When La replacing Hf paired with F replacing O in monoclinic HfO₂ (space group P2₁/c) (in its lowest form at each charge) is calculated with DFT-HSE06 (remark: not checked against measurements), the change in defect formation energy at -1.5% volumetric strain under hydrostatic deformation, charge state -2, Fermi level at the VBM is 301 meV, the change in defect formation energy at +1.5% volumetric strain under hydrostatic deformation, charge state -2, Fermi level at the VBM is -259 meV, the strain-induced shift in formation energy under -2% in-plane biaxial strain on (001), q = -2, EF = E_VBM is 465 meV, the ΔE^f (q = -2, EF = Ev, σ ∥ [100], ε = -1%) is 97 meV and the ΔE^f (q = -2, EF = Ev, σ ∥ [100], ε = +1%) is -98 meV.
When N replacing O paired with Ga replacing In in bixbyite In₂O₃ (charge +3, spin 1, on the In site with 6 O at a mean 2.19 Å, about C1 symmetry, nucleus: N with 1 O at 1.25 Å and 1 Ga at 2.06 Å, part of the defect and with the most spin) is calculated with DD-PBE0 on HSE06 geometries (remark: the ground state is unsure), the isotropic hyperfine parameter A_iso of ¹⁴N is 18.2 MHz, the axial part b of the ¹⁴N hyperfine interaction (A∥ = a_iso + 2b) is -16.3 MHz, the ¹⁴N quadrupole coupling constant e²qQ/h is 1.80 MHz and the Voronoi spin population of the atom is 1.157 electrons.
When an O atom (neighbours Ga at 1.88 Å (which has 4 O), Ga at 1.89 Å (4 O), Ga at 1.98 Å (4 O); 2.21 Å from the defect) at an O vacancy (charge +2; the missing O was bonded to 1 In and 2 Ga; nearest metals Ga at 2.1 Å, Ga at 2.4 Å, In at 2.5 Å, Ga at 3.6 Å and Ga at 3.6 Å) in amorphous InGaO_x (In/Ga = 1/5) is calculated with DFT-r2SCAN (remark: not checked against measurements; a learned potential made the glass; includes a lasting rearrangement of the glass; without the cell's charged background, about 0.2 eV higher per unit of positive charge; with the core hole its sign may differ), the O 1s binding energy shift in the initial-state approximation, relative to the O mean in the pristine film is 1.09 eV and the initial-state O 1s core-level binding energy shift relative to the same atom in the defect-free structure is 2.12 eV.
When breaking of the silicon-oxygen (Si-O) bond of Si(C₆H₅)(OH)₂-OSiH₃, a cluster model of a low-k film or a silane monolayer, by the F⁻ anion in water (3 further explicit waters, etchant at 1 mol/L, associative path) is calculated with B3LYP-D4/C-PCM (remark: this method missed its lab check), the rise in G at 25 °C evaluated between the same two points as the ωB97M-V barrier is 72.1 kJ mol⁻¹.
When Si substituting for Co at the coincidence interface of B20 CoSi(001) with bcc Ta(110) (substituting for Co 1.1 Å from the interface plane, one antisite atom per 1.15 nm², matched at 6:15 surface cells, rotated by 1°, Ta strained by 2.7% and -3.2%) is calculated with DFT-r2SCAN (remark: not checked against measurements; an idealized interface, with no sites tried inside the Ta; r2SCAN probably overstates its magnetism; the host has moments that may be an artifact; the interface was relaxed in a higher electronic state), the energy of the segregated solute minus that of the solute on a substitutional site in bulk CoSi is -1.97 eV.
When a surface Zn atom (bonded to 3 O, and to 3 F of the adsorbate; 1.5 Å below the adsorbate-free surface's top heavy atom) beside reacted MoF6 (turned into F6MoO (with O from the slab, on Zn)) on hydroxylated wurtzite ZnO(10-10), with 3.0 terminal OH, 3.0 bridging OH and 3.0 H2O per nm² (coverage 0.75 per nm²) is calculated with HSE06 ΔSCF on r2SCAN+rVV10 geometries (remark: its lab check passed, but had no case like this; other products may be lower), the Zn 2p3/2 chemical shift referenced to the substrate's own Zn 2p3/2 line is 0.27 eV.
We ran DFT-HSE06 on O interstitial in amorphous InGaZnO₄ (cooling rate 270 K/ps) (at a site where it rests at charge 0 as a peroxide ion, with O bonded to Zn at 1.94 Å, Zn at 1.98 Å, and O bonded to Zn at 1.93 Å, In at 2.15 Å) (remark: a learned potential made the glass; not checked against measurements, and a related check on crystals missed; the RPA puts such levels lower in energy; one site in one model; includes a lasting rearrangement of the glass) and found that its (0/2-) CTL below the CBM is 0.85 eV.
We ran PBEsol on HSE06 geometries on Mn on Ge's site in rutile GeO2 (space group P42/mnm) (charge -1, spin 2, about D2h symmetry, nucleus: Mn with 6 O at 1.92 to 2.04 Å, part of the defect and with the most spin) (remark: transition-metal guests' couplings missed their lab check; the orbital term is left out, and may be large) and found that its ⁵⁵Mn isotropic hyperfine coupling constant is -98.7 MHz and its ⁵⁵Mn dipolar HFC constant (A∥ − A_iso)/2 is 23.3 MHz.
We ran DFT-r2SCAN on an O atom (bonded to 4 In; 3.64 Å from the defect) at an O vacancy holding two H (charge +2; as one H on metal and a hydroxyl; the missing O was bonded to 1 In and 2 Zn; nearest metals Zn at 1.9 Å, Zn at 2.0 Å, In at 2.1 Å, In at 3.3 Å and Ga at 3.4 Å) in amorphous phase of In-Ga-Zn-O with 3:1:2 cation stoichiometry (remark: such values missed their lab check; a learned potential made the glass) and found that its ¹⁷O quadrupole coupling constant (C_Q) is 2.94 MHz and its η (EFG) is 0.83.
We ran DFT-r2SCAN on an O atom (bonded to 3 In and 1 Ga; 3.25 Å from the defect) at interstitial H (charge -1; as a hydroxyl; nearest metals In at 2.6 Å, In at 2.8 Å, In at 2.8 Å, In at 2.8 Å and Ga at 2.8 Å) in amorphous InGaO_x (In/Ga = 2/1) (remark: not checked against measurements; a learned potential made the glass; metals trap two of the electrons, and in HSE06 such forms are almost never as stable as charge +1; includes a lasting rearrangement of the glass; without the cell's charged background, about 0.2 eV higher per unit of positive charge; with the core hole its sign may differ) and found that its O 1s binding energy shift in the initial-state approximation, relative to the O mean in the pristine film is 0.08 eV and its initial-state O 1s core-level binding energy shift relative to the same atom in the defect-free structure is -0.09 eV.
We ran DFT-HSE06 on a Ga vacancy near the interface of pseudomorphic Al0.25Ga0.75N on GaN(0001) (3.5 Å into the Al0.25Ga0.75N from interface 2, the N face, (000-1), of GaN against Al0.25Ga0.75N, at a site bonded to 4 N) (remark: one site in one model; the defect moves or rebonds away from this site; this method missed its lab check) and found that its A_iso(14N) of the atom with the highest spin population, q = +2 is 54.6 MHz.
When a single Ni adatom on a suspended As monolayer with the buckled hexagonal structure is calculated with r2SCAN+rVV10, the stable defect charge q (EF = midgap) is 0.00 e.
When an SnS-type monolayer of PbS (relaxed from a polar start) is calculated with HSE06 on r2SCAN+rVV10 geometries (remark: not checked against measurements; it has no polar well), the theoretical bandgap energy is 2.4 eV.
When an In atom (neighbours O at 2.07, 2.07, 2.22 and 2.33 Å; H at 1.89 Å; nearest metal Zn at 3.08 Å; 1.89 Å from the defect) at an O vacancy holding two H (charge 0; as two H on metals; the missing O was bonded to 2 In and 2 Zn; nearest metals Zn at 2.0 Å, In at 2.1 Å, Zn at 2.5 Å, In at 2.7 Å and In at 3.4 Å) in amorphous In-Zn oxide (In:Zn = 1:1) is calculated with DFT-r2SCAN (remark: not checked against measurements; a learned potential made the glass; the structure isn't a minimum in HSE06; with the core hole its sign may differ), the In 1s binding energy shift in the initial-state approximation, relative to the In mean in the pristine film is 0.17 eV and the initial-state In 1s core-level binding energy shift relative to the same atom in the defect-free structure is -0.23 eV.
When C-substituted AlSb (F-43m, 3.12% C occupancy on the Sb site, 5.4×10²⁰ cm⁻³) (periodic array of neutral dopants, at the undoped r2SCAN+rVV10 lattice, no spin-orbit coupling) is calculated with TASK on r2SCAN geometries (remark: the same calculation in HSE06 missed its lab check), the theoretical Δ(EC − EV) of the pristine host with the same density p of jellium-compensated holes is 0.019 eV, the optical effective mass for the same hole doping modelled by a uniform neutralising background instead of dopants is 0.410 m_e and the unscreened Drude plasma frequency of the pure host with equivalent jellium-compensated hole doping is 1.34 eV.
When a free-standing (101̄1) slab, 0.78 nm thick, of NbSi₂ (space group P6₂22) (20 atomic layers, both faces Si-terminated and cut 0.67 Å above the next Si layer) is calculated with DFT-r2SCAN (remark: not checked against measurements; partly reconstructed from the ideal cut), the E − E_bulk per atom (0 K, μ of excess atoms set to that of diamond-cubic Si) is 0.483 eV/atom and the excess energy per unit nominal surface area at 0 K with diamond-structure silicon as the reference for surplus atoms is 2.07 J m⁻².
We ran r2SCAN+rVV10 on rev-vdW-DF2 geometries on an ordered monolayer of the alcohol C12H26O (R-OH → RO* + ½ H2, R = dodecyl) on bare Cu(100) (remark: not checked against measurements; a small difference, which magnifies errors) and found that its ΔE_rxn per additional molecule for a coverage change from 3.94 to 4.51 nm⁻² (exothermic if negative) is -1.8 eV and its ΔE_rxn per additional molecule for a coverage change from 4.51 to 5.26 nm⁻² (exothermic if negative) is -1.7 eV.
When the reaction Ir(cod)(Cp)* → Ir(cod)* + (Cp)* on Ir(100) (cod: 1,5-cyclooctadiene) is calculated with optB88-vdW//rev-vdW-DF2 (remark: the same calculation in rev-vdW-DF2 missed its lab check; DFT didn't follow the whole path), the ETS − EIS, with the adsorbed reactant as initial state is 0.22 eV and the apparent activation energy relative to the gas-phase reactant is -1.50 eV.
When a Ga atom (neighbours O at 1.83, 1.84, 1.85 and 1.90 Å; nearest metal Zn at 2.73 Å; 3.41 Å from the defect) at interstitial H (charge +1; as a hydroxyl; nearest metals Zn at 2.5 Å, Zn at 2.5 Å, Zn at 2.6 Å, Zn at 2.8 Å and Zn at 2.9 Å) in amorphous GaZnO_x (Ga/Zn = 1/5) is calculated with HSE06 ΔSCF on r2SCAN geometries (remark: not checked against measurements; a learned potential made the glass; includes a lasting rearrangement of the glass; without the cell's charged background, about 0.2 eV higher per unit of positive charge), the ΔEB(Ga 2p) with respect to the pristine-film Ga average is 0.57 eV.
We ran DFT-PBEsol on an isolated N adatom on clean β-Si₃N₄(0001) (remark: not checked against measurements; the surface is metastable, as it has a lower form) and found that its E_ads (vs. isolated atom, negative = bound) is -4.406 eV.
We ran rev-vdW-DF2 on r2SCAN+rVV10 geometries on one H2 molecule in a-La₂Si₂O₇ (at one cell's bottleneck, in a ring of 2 La, 4 Si and 6 O atoms, centred 1.79 Å from the nearest atom of the undisturbed glass, closest contact H to O 2.05 Å) (remark: not checked against measurements; a learned potential made the glass; bonds of the glass change) and found that its activation energy for permeation, from the gas phase to the top of the easiest path through the glass is 0.74 eV and its migration barrier from the lowest-energy site to the highest saddle point on the most favorable path through the glass is 0.77 eV.
We ran HSE06 on r2SCAN geometries on a Ga atom (bonded to 5 O at 1.84 to 2.09 Å) in amorphous phase of In-Ga-Zn-O with 3:2:1 cation stoichiometry (defect-free, quenched sample 8) (remark: such values missed their lab check; a learned potential made the glass; the sign means little, as η is near 1) and found that its ⁷¹Ga quadrupolar coupling constant C_Q is 17.7 MHz.
When AlN(10-10), with one NH2 on each top Al and one H on each top N, after replacing 4.3 NH2 per nm² by Br (0.93 nm² cell) is calculated with HSE06//r2SCAN+rVV10, the E_vac(modified) − E_vac(unmodified), each relative to the potential deep in the slab is 0.81 eV.
We ran DFT-PBEsol on the band of the Si-H stretch of SiH3 bonded to Si (the lower in wavenumber of 2 such; one mode per cell) at the reacting site after the step Si2H6(g) → Si2H5* + H* (at the two atoms of one dimer (bare Si and bare Si)) on clean Si0.5Ge0.5(001)-2×1 (2.5 nm² cell) (remark: not checked against measurements; the product may have lower forms) and found that its out-of-plane IR intensity per cell is 11 km/mol.
When a surface Ta atom (bonded to 10 Ta, and to Cl of the adsorbate; level with the adsorbate-free surface's top heavy atom; one of 3 alike) beside intact adsorbed SiMe3Cl on bare Ta(110) (coverage 0.81 per nm²) is calculated with PBEsol ΔSCF on r2SCAN+rVV10 geometries (remark: its lab check passed, but had no case like this; at best metastable, as a reacted form is lower), the binding energy of the Ta 4f7/2 photoemission line (zero at the Fermi level, calibrated using one measured line) is 22.02 eV and the Ta 4f7/2 chemical shift referenced to the substrate's own Ta 4f7/2 line is 0.45 eV.
When the third transition state in the aqueous cleavage of the Si-N bond of SiF2-NH in the ring SiF2NH(SiH2NH)3 (a cluster model of silicon nitride) by water (3 further explicit waters, in pure water, associative path; at this point: H transfer) is calculated with ωB97M-V/SMD//B3LYP-D4, the Wiberg bond order between the central Si and the leaving N is 0.62, the q_IAO(central Si) is 1.87 e and the IAO charge q(N) of the leaving atom is -1.11 e.
When the gas-phase protolysis WH2Cp2 + CH3C(O)OH → WH(CH3C(O)O)Cp2 + H2 is calculated with ωB97M-V//ωB97X-D3(BJ) (remark: this method missed its lab check on activation energies), the ΔH‡(298 K) relative to separated reactants on the singlet surface is 155.4 kJ mol⁻¹.
When an In atom (bonded to 4 O; 3.06 Å from the defect) at interstitial H (charge -1; as H on metal; nearest metals Zn at 1.6 Å, In at 1.9 Å, In at 3.1 Å, In at 3.3 Å and Zn at 3.5 Å) in amorphous phase of In-Ga-Zn-O with 2:1:3 cation stoichiometry is calculated with LAK on r2SCAN geometries (remark: such values missed their lab check, which had only other elements; a learned potential made the glass; usually not the lowest form at this charge), the ¹¹⁵In quadrupolar coupling constant C_Q is -127 MHz.
When the solution-phase equilibrium [Ru(C₂O₄)₂(H₂O)₂]⁻ ⇄ [Ru(C₂O₄)₂(OH)(H₂O)]²⁻ + H⁺ (solvent: water) (ligand, in any protonation state: oxalate) is calculated with ωB97M-V/SMD//B3LYP-D4 with no outer waters and a literature proton hydration energy (remark: this method missed its lab check; the method's mean absolute error on like measurements is 4.1 log units), the acid ionization constant (pK_a) at 25 °C is 3.3 and the ΔrG° at 25 °C is 18.6 kJ mol⁻¹.
We ran PBE0-D3(BJ)//ωB97X-D3(BJ) on the homogeneous gas-phase protolytic reaction between ScCl₂F and HF producing ScClF₂ and HCl (remark: the same calculation in ωB97M-V missed its lab check on transition metals' reaction enthalpies) and found that its ΔH of reaction at 298 K is -15.0 kJ mol⁻¹.
We ran DFT-r2SCAN on the P_Si–H complex near the interface between SiO₂ and the polar faces of 4H-SiC (0.8 Å into the 4H-SiC from interface 1, the Si face, (0001), of 4H-SiC against SiO2) (remark: one site in one model; its depth differs with its charge; not checked against measurements) and found that its binding energy with respect to atomic H (positive = exothermic binding), q = 0 → 0 is 2.88 eV and its Eb vs. free H atom (EF = Ec of 4H-SiC, > 0 if bound) is 2.35 eV.
We ran binary-encounter-Bethe (BEB) theory on G0W0 levels//ωB97X-D3(BJ) on gaseous AlCl(NEt2) (name: chloro(diethylamido)aluminium) (remark: this method missed its lab check) and found that its σ_max (total electron-impact ionization) is 20.9 Å².